## cubic FrHgF3 (space group Pm-3m)
r2SCAN shifted to the HSE06 gap results
direct-transition absorption coefficient α(589 nm): 0.00 per μm
ideal solar cell efficiency η (thickness L = 0.5 μm, direct absorption): 0.0 %

## cubic Cd8Te7Se (space group F-43m)
r2SCAN+rVV10 shifted to the HSE06 gap results
direct-transition absorption coefficient α(589 nm): 4.4 per μm
ideal solar cell efficiency η (thickness L = 0.5 μm, direct absorption): 31.2 %

## cubic Sr2CoHfO6 (space group Fm-3m)
r2SCAN+U shifted to the HSE06 gap results
direct-transition absorption coefficient α(589 nm): 0.00 per μm
ideal solar cell efficiency η (thickness L = 0.5 μm, direct absorption): 7.5 %

## cubic K4CdPu3O12 (space group Im-3m)
r2SCAN shifted to the HSE06 gap results
direct-transition absorption coefficient α(589 nm): 0.00 per μm
ideal solar cell efficiency η (thickness L = 0.5 μm, direct absorption): 16.2 %

## Cs2CaPuO6 (space group Fm-3m)
r2SCAN shifted to the HSE06 gap results
direct-transition absorption coefficient α(589 nm): 0.00 per μm
ideal solar cell efficiency η (thickness L = 0.5 μm, direct absorption): 8.7 %

## V3Al (space group Fm-3m)
r2SCAN shifted to the HSE06 gap results
direct-transition absorption coefficient α(589 nm): 84 per μm
ideal solar cell efficiency η (thickness L = 0.5 μm, direct absorption): 28.9 %

## cubic K2Pt (space group Fm-3m)
r2SCAN shifted to the HSE06 gap results
direct-transition absorption coefficient α(589 nm): 0.00 per μm
ideal solar cell efficiency η (thickness L = 0.5 μm, direct absorption): 15.3 %

## Eu2MnH6 (space group Fm-3m)
r2SCAN shifted to the HSE06 gap results
direct-transition absorption coefficient α(589 nm): 69 per μm
ideal solar cell efficiency η (thickness L = 0.5 μm, direct absorption): 20.8 %

## cubic Ba2LuCrO6 (space group Fm-3m)
r2SCAN+U shifted to the HSE06 gap results
direct-transition absorption coefficient α(589 nm): 15 per μm
ideal solar cell efficiency η (thickness L = 0.5 μm, direct absorption): 27.0 %

## cubic LiScPdGe (space group F-43m)
r2SCAN shifted to the HSE06 gap results
direct-transition absorption coefficient α(589 nm): 37 per μm
ideal solar cell efficiency η (thickness L = 0.5 μm, direct absorption): 16.4 %

## cubic LiThPdIn (space group F-43m)
r2SCAN shifted to the HSE06 gap results
direct-transition absorption coefficient α(589 nm): 75 per μm
ideal solar cell efficiency η (thickness L = 0.5 μm, direct absorption): 13.0 %

## cubic cadmium(II) oxide (space group Fm-3m)
r2SCAN shifted to the HSE06 gap results
direct-transition absorption coefficient α(589 nm): 0.00 per μm
ideal solar cell efficiency η (thickness L = 0.5 μm, direct absorption): 4.8 %

## cubic LiVRhGa (space group F-43m)
r2SCAN shifted to the HSE06 gap results
direct-transition absorption coefficient α(589 nm): 110 per μm
ideal solar cell efficiency η (thickness L = 0.5 μm, direct absorption): 30.7 %

## cubic LaPdBi (space group F-43m)
r2SCAN shifted to the HSE06 gap+SOC results
direct-transition absorption coefficient α(589 nm): 45 per μm
ideal solar cell efficiency η (thickness L = 0.5 μm, direct absorption): 3.0 %

## rhombohedral NdMn3V4O12 (space group R-3)
r2SCAN+U shifted to the HSE06 gap results
direct-transition absorption coefficient α(589 nm): 53 per μm
ideal solar cell efficiency η (thickness L = 0.5 μm, direct absorption): 29.3 %

## cubic Fr2TlCuF6 (space group Fm-3m)
r2SCAN shifted to the HSE06 gap results
direct-transition absorption coefficient α(589 nm): 6.3 per μm
ideal solar cell efficiency η (thickness L = 0.5 μm, direct absorption): 21.7 %